Within DFT-LDA, a film, in (110) orientation, of HfSnS$_{4}$ (about 8 Å thick ({100} on the underlying cubic axes), with Se for the outermost S) is found to have an electron affinity χ of 5.57 eV.